First-principles data

At the HISS level, the TaMn4Al3(110) surface (space group P4/mmm) (6.3 Å thick layer) (remark: doubtful: it includes the strain energy of another functional's geometry) shows a surface energy of 1.57 J/m^2.
At the PBEsol level, the Ca2Ni3CuSi2(11-20) surface (space group P3m1) (7.9 Å thick layer) shows a surface energy of 1.56 J/m^2.
According to BEEF-vdW, the AgCu3(110) surface (space group P4/mmm) (11.4 Å thick layer) (remark: doubtful: it includes the strain energy of another functional's geometry) has a surface energy of 1.08 J/m^2.
According to PET-OMat-S (machine-learned potential), the Ta3Mo(010) surface (space group Immm) (6.9 Å thick layer) has a surface energy of 2.47 J/m^2.
At the MACE-MPA-0 (machine-learned potential) level, the V10Mn(001) surface (space group C2/m) (9.7 Å thick layer) shows a surface energy of 2.91 J/m^2.
At the PET-OMat-S (machine-learned potential) level, the tungsten diphosphide(010) surface (space group C2/m) (6.3 Å thick layer) shows a surface energy of 1.68 J/m^2.
At the HSE06 level, the LaCu2P2(101) surface (space group I4/mmm) (11.0 Å thick layer) (remark: doubtful: it includes the strain energy of another functional's geometry) shows a surface energy of 1.01 J/m^2.
According to MACE-MPA-0 (machine-learned potential), the (010) surface of In4GaPAs4 (space group Cm) (4.2 Å film) has a surface energy of 0.42 J/m^2.
At the vdW-DF-C09 level, the (100) surface of Pd2Au3In2 (space group C2/m) (8.6 Å film) (remark: doubtful: it includes the strain energy of another functional's geometry) shows a surface energy of 1.67 J/m^2.
At the rev-vdW-DF2 level, the LaIrIn2(010) surface (space group Cmcm) (15.3 Å thick layer) (remark: doubtful: it includes the strain energy of another functional's geometry) shows a surface energy of 0.97 J/m^2.
At the MACE-MPA-0 (machine-learned potential) level, the zinc metatitanate(010) surface (space group Cmc21) (13.7 Å thick layer) shows a surface energy of 0.44 J/m^2.
At the EAM (force field) level, the (010) surface of AuAg4Al (space group Cmmm) (12.5 Å film) shows a surface energy of 0.87 J/m^2.
According to r2SCAN, the (11-20) surface of BaSrPt2Ga2 (space group P-3m1) (8.7 Å film) has a surface energy of 0.83 J/m^2.
According to r2SCAN, the Ga4Al2AsSb5(100) surface (space group C2) (12.8 Å thick layer) has a surface energy of 0.61 J/m^2.
According to HSE03, the (11-20) surface of Mg2RhSi (space group P63/mmc) (10.4 Å film) (remark: doubtful: it includes the strain energy of another functional's geometry) has a surface energy of 1.39 J/m^2.
At the r2SCAN+rVV10 level, the BaCoF6(11-20) surface (space group R-3m) (3.6 Å thick layer) shows a surface energy of 0.42 J/m^2.
At the HSE06 level, the ordered In0.5Ga0.5As(11-20) surface (space group R-3m) (5.8 Å thick layer) (remark: doubtful: it includes the strain energy of another functional's geometry) shows a surface energy of 0.50 J/m^2.
According to PET-OMat-S (machine-learned potential), the (010) surface of Rb2MgZn2Se4 (space group C2/m) (4.0 Å film) has a surface energy of 0.29 J/m^2.
According to r2SCAN, the Pd4Au2Cu5(100) surface (space group C2/m) (19.2 Å thick layer) has a surface energy of 1.66 J/m^2.
At the SevenNet-l3i5 (machine-learned potential) level, the ZrNiSi(11-20) surface (space group P63mc) (4.0 Å thick layer) (remark: doubtful) shows a surface energy of 1.91 J/m^2.
According to HSE06, the CdSnBi2(110) surface (space group I-42d) (4.7 Å thick layer) (remark: doubtful: it includes the strain energy of another functional's geometry) has a surface energy of 0.28 J/m^2.
At the HSE12s level, the Co2CuAl3(101) surface (space group P4/mmm) (13.4 Å thick layer) (remark: doubtful: it includes the strain energy of another functional's geometry) shows a surface energy of 2.36 J/m^2.
At the BEEF-vdW level, the LiZrPtGa(110) surface (space group F-43m) (11.1 Å thick layer) (remark: doubtful: it includes the strain energy of another functional's geometry) shows a surface energy of 1.65 J/m^2.
According to r2SCAN+SOC, the Zr3W3N4(100) surface (space group C2) (11.8 Å thick layer) (remark: doubtful: it includes the strain energy of another functional's geometry) has a surface energy of 2.04 J/m^2.